First-principles data

| formula | system | theory | remark | result |
|---|---|---|---|---|
| bare Ru(0001) | band of the scissor of CH2 bonded to C and three Ru (one mode per cell) at the reacting site after the step ZnEt2 → ZnEt* + Et*, 1.0 nm² cell | r2SCAN+rVV10 | not checked against measurements; the product may have lower forms | infrared intensity (per cell, field normal to the surface) 0.0 km/mol |
| α-quartz SiO2(10-10) with a vicinal OH density of 7.6 per nm² | band of the bend of OH bonded to Si (one mode per cell) at the reacting site before the step O-H* + SiMe3(NMe2) → O-SiMe3* + HNMe2, lateral cell size 1.3 nm² | DFT (PBEsol) | not checked against measurements | infrared intensity (per cell, field normal to the surface) 18 km/mol |
| otherwise H-passivated (110) surface of Si | band of the bend of SiH bonded to three Si (4 modes per cell) beside the reacting site before the step SiH2Cl2(g) → SiH2Cl* + Cl* (at two bonded surface atoms (bare Ge and bare Ge)), lateral cell size 1.3 nm² | DFT (PBEsol) | not checked against measurements; rough, from few k-points | infrared intensity (per cell, summed over both in-plane directions) 1200 km/mol |
| hydroxylated α-Al2O3(0001) surface with 15.3 bridging OH groups per nm² | band of the umbrella of CH3 bonded to Si (2 modes per cell) at the reacting site before the step O-H* + O-SiMe2(NMe2)* → (O)2SiMe2* + HNMe2 (earlier: SiMe2(NMe2)2 binds at O-H and loses NMe2 as HNMe2), lateral cell size 1.4 nm² | DFT (PBEsol) | not checked against measurements; rough, from few k-points | infrared intensity (per cell, summed over both in-plane directions) 44 km/mol |
| bare Mo(110) | band of the C-H stretch of CH3 bonded to C (the higher in wavenumber of 2 such; one mode per cell) at the reacting site after the step ZnEt2 → ZnEt* + Et*, 1.1 nm² cell | DFT (PBEsol) | not checked against measurements; the product may have lower forms | infrared intensity (per cell, field normal to the surface) 6.9 km/mol |
| NH2/NH-terminated β-Si3N4(0001) (6.0 NH2 nm⁻², 6.0 NH nm⁻²) | band of the free N-H stretch of hydrogen-bonded NH2 bonded to Hf and Si (one mode per cell) at the reacting site after the step N-HfCl2(NH2)* + NH3 → N-HfCl(NH2)2* + HCl (earlier: HfCl4 binds at N-H and loses Cl as HCl, then NH3 replaces the grafted group's Cl with NH2, releasing HCl), lateral cell size 1.5 nm² | rev-vdW-DF2 | not checked against measurements; the product may have lower forms | infrared intensity (per cell, field normal to the surface) 5.8 km/mol |
| HfO2(001) (monoclinic, hydroxylated, 7.6 bridging OH/nm²) | band of the O-H stretch of OH bonded to two Hf (3 modes per cell) at the reacting site before the step O-H* + MoO2Cl2 → O-MoO2Cl* + HCl, lateral cell size 1.1 nm² | rev-vdW-DF2 | not checked against measurements | infrared intensity (per cell, field normal to the surface) 32 km/mol |
| hydroxylated h-La2O3(0001) slab carrying 10.0 OH groups per nm² | band of the La-O stretch of O bonded to Hf and three La (mixed with the La-O stretch of OH bonded to three La; the lower in wavenumber of 2 such; one mode per cell) at the reacting site after the step O-H* + O-HfCl3* → (O)2HfCl2* + HCl (earlier: HfCl4 binds at O-H and loses Cl as HCl), lateral cell size 1.2 nm² | r2SCAN+rVV10 | not checked against measurements; one of several forms of this termination; the product may have lower forms; less sure, as it couples to atoms that were held | infrared intensity (per cell, field normal to the surface) 0.8 km/mol |
| otherwise H-covered Ge(001)-2×1, with its top layer of Si | band of the scissor of SiH2 bonded to two Ge (one mode per cell) at the reacting site before the step Cl* + H* → HCl(g) (with both atoms from the first of two neighbouring top atoms that aren't dimerised (SiH-Cl and SiH-H); each site atom also has an outer H), 2.6 nm² cell | r2SCAN+rVV10 | not checked against measurements | infrared intensity (per cell, field normal to the surface) 19 km/mol |
| OH-functionalized 4H-SiC(0001) with one group per top-layer Si atom | band of the O-H stretch of weakly hydrogen-bonded OH bonded to Si (3 modes per cell) at the reacting site after the step O-H* + HfCl4 → O-HfCl3* + HCl, lateral cell size 1.0 nm² | rev-vdW-DF2 | not checked against measurements; an idealized termination; the product may have lower forms | infrared intensity (per cell, field normal to the surface) 29 km/mol |
| bare (100) facet of TiN | band of the Mo-Cl stretch of Cl bonded to Mo and Ti (mixed with the motion of the slab's own bonds; 2 modes per cell) at the reacting site after the step MoO2Cl2 → MoO2Cl* + Cl*, lateral cell size 1.2 nm² | DFT (PBEsol) | not checked against measurements; the product may have lower forms; less sure, as it couples to atoms that were held | infrared intensity (per cell, field normal to the surface) 20 km/mol |
| amorphous InGaZnO4 with a surface OH density of 6.9 nm⁻² | band of the O-H stretch of hydrogen-bonded OH bonded to Ga and In (one mode per cell) at the reacting site after the step O-H* + TiCl4 → O-TiCl3* + HCl, lateral cell size 1.2 nm² | DFT (PBEsol) | not checked against measurements; one small patch, and a learned potential made the glass; the product may have lower forms; rough, from few k-points | infrared intensity (per cell, summed over both in-plane directions) 840 km/mol |